First-principles data

HSE06 hybrid DFT run on 3C-SiC (F-43m), P on Si's site next to a vacancy of C, 3C polytype, charge +2, spin 1/2, about C3v symmetry, nucleus: Si with 4 C at 1.88 to 1.91 Å, 6.27 Å from the atom with the most spin, mean of 3 alike (remark: the isotropic part lacks core polarization) finished: ²⁹Si isotropic hyperfine coupling constant = -3.47 MHz, axial spin-dipolar term b of the ²⁹Si A-tensor (A∥ = a_iso + 2b) = -0.78 MHz
r2SCAN on HSE06 geometries run on zinc-blende SiGe, point defect Co_Si, an ordered alloy, charge -2, spin 3/2, about Td symmetry, nucleus: Si with 4 Ge at 2.40 to 2.41 Å, 5.53 Å from the atom with the most spin, mean of 6 alike (remark: the isotropic part lacks core polarization) finished: ²⁹Si isotropic hyperfine coupling constant = -0.65 MHz, axial spin-dipolar term b of the ²⁹Si A-tensor (A∥ = a_iso + 2b) = -0.08 MHz
HSE06 hybrid DFT run on hafnon (HfSiO4), (F_O–Ti_Hf) defect complex, charge -1, spin 1, about Cs symmetry, nucleus: Si with 4 O at 1.60 to 1.63 Å, 3.51 Å from the atom with the most spin (remark: the isotropic part lacks core polarization) finished: ²⁹Si isotropic hyperfine coupling constant = -3.38 MHz, axial spin-dipolar term b of the ²⁹Si A-tensor (A∥ = a_iso + 2b) = -0.36 MHz
DD-PBE0 on HSE06 geometries run on diamond cubic Si, point defect Be_i, charge +1, spin 1/2, about D3d symmetry, nucleus: Si with 1 Be at 2.30 Å and 4 Si at 2.35 to 2.43 Å, 2.3 Å from the atom with the most spin, mean of 6 alike (remark: the isotropic part lacks core polarization) finished: ²⁹Si isotropic hyperfine coupling constant = 6.21 MHz, axial spin-dipolar term b of the ²⁹Si A-tensor (A∥ = a_iso + 2b) = -1.25 MHz
HSE06 hybrid DFT run on monoclinic HfO2 (P21/c), F on O's site next to Si on Hf's site, charge 0, spin 1/2, on the O site with 3 Hf at a mean 2.08 Å, about C1 symmetry, nucleus: Si with 3 O at 1.68 to 1.72 Å, part of the defect and with the most spin (remark: the isotropic part lacks core polarization) finished: ²⁹Si isotropic hyperfine coupling constant = -1899 MHz, axial spin-dipolar term b of the ²⁹Si A-tensor (A∥ = a_iso + 2b) = -57.2 MHz
HSE06 hybrid DFT run on h-BN (P6_3/mmc), (Si_B–V_N) defect complex, at the measured lattice, charge -1, spin 1/2, about C2 symmetry, nucleus: Si with 2 N at 1.85 to 1.86 Å and 2 B at 1.96 to 1.97 Å, part of the defect and with the most spin (remark: the isotropic part lacks core polarization) finished: ²⁹Si isotropic hyperfine coupling constant = -25.1 MHz, axial spin-dipolar term b of the ²⁹Si A-tensor (A∥ = a_iso + 2b) = -47.1 MHz
r2SCAN on HSE06 geometries run on alpha-Al2O3 (R-3c), (Mg_Al–Si_Al) defect complex, charge -1, spin 1/2, about C1 symmetry, nucleus: Si with 3 O at 1.69 to 1.74 Å, part of the defect and with the most spin (remark: this charge is never the stable one; the isotropic part lacks core polarization) finished: ²⁹Si isotropic hyperfine coupling constant = -2452 MHz, axial spin-dipolar term b of the ²⁹Si A-tensor (A∥ = a_iso + 2b) = -48.8 MHz
r2SCAN on HSE06 geometries run on alpha-quartz SiO2 (P3221), Ga on Si's site next to interstitial K, charge +1, spin 1/2, about C1 symmetry, nucleus: Si with 4 O at 1.60 to 1.62 Å, 3.53 Å from the atom with the most spin (remark: HSE06, which gave the structure, may spread the hole too far; the isotropic part lacks core polarization) finished: ²⁹Si isotropic hyperfine coupling constant = 10.4 MHz, axial spin-dipolar term b of the ²⁹Si A-tensor (A∥ = a_iso + 2b) = -0.35 MHz
r2SCAN on HSE06 geometries run on baddeleyite (ZrO2), (Si_Zr–Si_Zr) defect complex, charge +1, spin 1/2, about C1 symmetry, nucleus: Si with 6 O at 1.77 to 1.90 Å, part of the defect, 5.01 Å from the atom with the most spin (remark: the isotropic part lacks core polarization) finished: ²⁹Si isotropic hyperfine coupling constant = -0.09 MHz, axial spin-dipolar term b of the ²⁹Si A-tensor (A∥ = a_iso + 2b) = -0.23 MHz
DD-PBE0 on HSE06 geometries run on beta-Si3N4, (P_Si–Ti_Si) defect complex, charge 0, spin 1/2, about C1 symmetry, nucleus: Si with 4 N at 1.67 to 1.74 Å, 2.98 Å from the atom with the most spin (remark: the isotropic part lacks core polarization) finished: ²⁹Si isotropic hyperfine coupling constant = -21.3 MHz, axial spin-dipolar term b of the ²⁹Si A-tensor (A∥ = a_iso + 2b) = -1.55 MHz
PBEsol on HSE06 geometries run on cubic Y2O3 (Ia-3), Si on Y's site, charge +2, spin 1/2, on the Y site with 6 O at a mean 2.28 Å, about C1 symmetry, nucleus: Si with 4 O at 1.68 to 1.69 Å, part of the defect, 2.97 Å from the atom with the most spin (remark: the isotropic part lacks core polarization) finished: ²⁹Si isotropic hyperfine coupling constant = 5.13 MHz, axial spin-dipolar term b of the ²⁹Si A-tensor (A∥ = a_iso + 2b) = -0.48 MHz
r2SCAN on HSE06 geometries run on hexagonal La2O3 (P-3m1), (Si_La–Sr_La) defect complex, charge +1, spin 1/2, about C1 symmetry, nucleus: Si with 4 O at 1.65 to 1.67 Å, part of the defect, 3.4 Å from the atom with the most spin (remark: a lower, rearranged state exists; the isotropic part lacks core polarization) finished: ²⁹Si isotropic hyperfine coupling constant = 3.86 MHz, axial spin-dipolar term b of the ²⁹Si A-tensor (A∥ = a_iso + 2b) = -0.42 MHz
DD-PBE0 on HSE06 geometries run on sinoite (Si2N2O), point defect Mn_Si, charge -1, spin 2, about C1 symmetry, nucleus: Si with 1 O at 1.62 Å and 3 N at 1.68 to 1.74 Å, 3.01 Å from the atom with the most spin (remark: the isotropic part lacks core polarization) finished: ²⁹Si isotropic hyperfine coupling constant = -6.67 MHz, axial spin-dipolar term b of the ²⁹Si A-tensor (A∥ = a_iso + 2b) = -0.72 MHz
HSE06 hybrid DFT run on ZrSiO4 (I41/amd), N on O's site next to a vacancy of O, charge +2, spin 1/2, about Cs symmetry, nucleus: Si with 3 O at 1.63 Å and 1 N at 1.77 Å, 1.77 Å from the atom with the most spin (remark: the isotropic part lacks core polarization) finished: ²⁹Si isotropic hyperfine coupling constant = 31.5 MHz, axial spin-dipolar term b of the ²⁹Si A-tensor (A∥ = a_iso + 2b) = 0.96 MHz